DFT results

Crystal	Symmetry	Method	E_f [eV/atom]
tetragonal CaFe2Co2	I4/mmm	r2SCAN	0.24